With DFT (PBE), we obtain for the (100) surface of LaNiSi (I41md) (8.4 Å film) a mean NN distance of 2.540 Å, a z_max − z_min of the slab's atomic positions of 6.335 Å and a smallest interatomic separation of 2.241 Å. Calculations on the (11-20) surface of In3GaP4 (R3m) (10.2 Å film) with DFT (PBEsol) yield a mean NN distance of 2.456 Å, a z_max − z_min of the slab's atomic positions of 8.829 Å and a smallest interatomic separation of 2.315 Å.